low-density a-InGaZnO$_{4}$ (ρ = 5.24 g/cm³), Ga atom (bonded to 4 O at 1.80 to 1.90 Å) (the higher in coupling of 2 such), defect-free, quenched sample 5 / r²SCAN with semicore states (remark: such values missed their lab check; a learned potential made the glass; the sign means little, as η is near 1) / ⁷¹Ga quadrupolar coupling constant C_Q: 13.5 MHz